Calculated properties

With LDA, we obtain for C3H6O (P2_1/c, No. 14) (under an applied pressure of 1.5 GPa) a mean electron mass of 2.76 m_e.
With HSE06+D3, we obtain for paraelectric thiourea (CH4N2S) (under an applied pressure of 4 GPa) a mean electron mass of 1.23 m_e.
Calculations on ZrSrO3 (Pnma, No. 62) (+3% isotropic strain within the (100) plane) with GGA-PBEsol yield a mean electron mass of 0.62 m_e.
Calculations on TaAuLi2Se2S2 (Fmm2, No. 42) (same cell size and shape as Li2AgTaSe2S2) with LDA yield a mean electron mass of 0.35 m_e.
With MGGAC, we obtain for BiSr2SbO4BrCl (Pm, No. 6) (under an applied pressure of 8 GPa) a mean electron mass of 0.73 m_e.
Calculations on CaN6 (Fddd, No. 70) with SCAN yield a mean electron mass of 0.83 m_e.
Calculations on Al2Ga4P3As3 (Pm, No. 6) (+3.6% [100] uniaxial strain) with PBEsol+D3(BJ) yield a mean electron mass of 0.20 m_e.
Calculations on C6H6BFO2 (P2_1/c, No. 14) (-1% isotropic strain within the (010) plane) with HSE06+D3 yield a mean electron mass of 2.66 m_e.
Calculations on Y6MoO12 (R-3) with GGA-PBEsol (remark: doubtful) yield a mean electron mass of 3.39 m_e.
Calculations on Cu2CdHfSe4 (P1) with r²SCAN yield a mean electron mass of 1.01 m_e.
Calculations on Mg2GeO4 (Fd-3m) (at 10 GPa) with r²SCAN yield a mean electron mass of 0.37 m_e.
With r²SCAN, we obtain for AgSbS2 (Pnma) (-0.5% biaxial strain in the (010) plane) a mean electron mass of 0.36 m_e.
With GFN1-xTB (tight binding), we obtain for γ-Si3N4 (Fd-3m) (+1.6% uniaxial strain along [110], other dimensions held) a mean electron mass of 1.02 m_e. As measured, Si3N4 (amorphous) has an electron mass of 0.5 m_e (film, approximate value).
With optPBE-vdW, we obtain for K2LiBi (Cmcm) a mean electron mass of 0.10 m_e.
With r2SCAN+D3(BJ)-ATM, we obtain for C8H10INO (P-1, No. 2) a mean electron mass of 3.25 m_e.
With LDA, we obtain for C4OS5 (Pc, No. 7) (under an applied pressure of 4 GPa) a mean electron mass of 1.29 m_e.